Within r²SCAN, YMn8Fe4 (space group Cm) is found to have an average Bader charge of Y of 1.65 e, an average Bader charge of Mn of 0.06 e and an average Bader charge of Fe of -0.54 e.
SrAu$_3$Ga$_4$ (space group P4/mmm) was studied in r²SCAN, where its average Bader charge of Sr equals 1.46 e, its average Bader charge of Au equals -1.11 e and its average Bader charge of Ga equals 0.47 e.
Fe$_2$NiPd$_9$ (space group P4/mmm) was studied in r²SCAN, where its average Bader charge of Fe equals 0.85 e, its average Bader charge of Ni equals 0.38 e and its average Bader charge of Pd equals -0.23 e.
Within r²SCAN, SrCu$_4$Ag (space group Cmmm) is found to have an average Bader charge of Sr of 1.37 e, an average Bader charge of Cu of -0.23 e and an average Bader charge of Ag of -0.44 e.
NiPd$_3$Cu$_4$ (space group P4/mmm) was studied in r²SCAN, where its average Bader charge of Ni equals 0.08 e, its average Bader charge of Pd equals -0.28 e and its average Bader charge of Cu equals 0.19 e.
WNi$_2$Rh (space group Pmmn) was studied in r²SCAN, where its average Bader charge of W equals 0.95 e, its average Bader charge of Ni equals -0.18 e and its average Bader charge of Rh equals -0.60 e.
CaLaPd$_2$Pt$_6$B$_2$ (space group P6/mmm) was studied in r²SCAN, where its average Bader charge of Ca equals 1.49 e, its average Bader charge of La equals 1.74 e, its average Bader charge of Pd equals -0.27 e, its average Bader charge of Pt equals -0.56 e and its average Bader charge of B equals 0.33 e.
Al2(B3O7)(OH) (space group Pnma) was studied in r²SCAN, where its average Bader charge of Al equals 2.60 e, its average Bader charge of H equals 0.65 e, its average Bader charge of B equals 2.43 e and its average Bader charge of O equals -1.64 e.
Within r²SCAN, Sr$_2$CaSi$_6$ (space group P6/mmm) is found to have an average Bader charge of Sr of 1.30 e, an average Bader charge of Ca of 1.37 e and an average Bader charge of Si of -0.66 e.
Within r²SCAN, Pd$_3$GaO$_6$ (space group Cmmm) is found to have an average Bader charge of Pd of 1.24 e, an average Bader charge of Ga of 1.92 e and an average Bader charge of O of -0.94 e.
Within r²SCAN, NiSbAs (space group Pmn2$_1$) is found to have an average Bader charge of Ni of -0.10 e, an average Bader charge of Sb of 0.31 e and an average Bader charge of As of -0.21 e.
Within r²SCAN, SrCuNpSe$_4$ (space group P2$_1$/m) is found to have an average Bader charge of Sr of 1.53 e, an average Bader charge of Cu of 0.36 e, an average Bader charge of Np of 1.84 e and an average Bader charge of Se of -0.93 e.
SrBe$_2$F$_6$ (space group C2/c) was studied in r²SCAN, where its average Bader charge of Sr equals 1.77 e, its average Bader charge of Be equals 1.78 e and its average Bader charge of F equals -0.89 e.
AlCr2VS6 (space group R3) was studied in r²SCAN, where its average Bader charge of Al equals 2.37 e, its average Bader charge of Cr equals 1.41 e, its average Bader charge of V equals 1.56 e and its average Bader charge of S equals -1.12 e.
Ba6Bi2ON (space group Fm-3m) was studied in r²SCAN+rVV10, where its average Bader charge of Ba equals 1.20 e, its average Bader charge of Bi equals -1.91 e, its average Bader charge of O equals -1.50 e and its average Bader charge of N equals -1.88 e.
BaPtZnGe$_2$ (space group I$\bar{4}$m2) was studied in r²SCAN, where its average Bader charge of Ba equals 1.27 e, its average Bader charge of Pt equals -0.98 e, its average Bader charge of Zn equals 0.26 e and its average Bader charge of Ge equals -0.27 e.
GaPoI (space group Pnnm) was studied in r²SCAN+rVV10, where its average Bader charge of Ga equals 0.60 e, its average Bader charge of Po equals -0.15 e and its average Bader charge of I equals -0.45 e.
Ca$_4$PS$_2$ (space group Cmcm) was studied in r²SCAN+rVV10, where its average Bader charge of Ca equals 1.40 e, its average Bader charge of P equals -2.12 e and its average Bader charge of S equals -1.58 e.
Within r²SCAN, CrAu$_8$ (space group I4/mmm) is found to have an average Bader charge of Cr of 1.03 e and an average Bader charge of Au of -0.13 e.
I$_4$Cl (space group P1) was studied in r²SCAN+rVV10, where its average Bader charge of I equals 0.11 e and its average Bader charge of Cl equals -0.43 e.
Within r²SCAN+U, K2TlUBr6 (space group C2/m) is found to have an average Bader charge of K of 0.88 e, an average Bader charge of Tl of 0.71 e, an average Bader charge of U of 2.02 e and an average Bader charge of Br of -0.75 e.
Within r²SCAN, La$_2$CF (space group R3m) is found to have an average Bader charge of La of 1.45 e, an average Bader charge of C of -1.99 e and an average Bader charge of F of -0.91 e.
FrTl$_2$F$_7$ (space group Cmmm) was studied in r²SCAN, where its average Bader charge of Fr equals 0.97 e, its average Bader charge of Tl equals 1.99 e and its average Bader charge of F equals -0.71 e.
Within r²SCAN, BaPbAl$_4$O$_8$ (space group Imm2) is found to have an average Bader charge of Ba of 1.66 e, an average Bader charge of Pb of 1.43 e, an average Bader charge of Al of 2.56 e and an average Bader charge of O of -1.67 e.